{"formula": "Ni5Ga2Sb", "sg": "No. 139", "case": "(100) surface, 9.3 Å thin film", "xc": "rMS-RPBEl", "remark": "doubtful: the average over energy may be far from the value at the Fermi level itself, and can even change the other way", "electronic DOS in a window of about ±0.2 eV centered on the Fermi energy [states/eV per atom]": 0.627}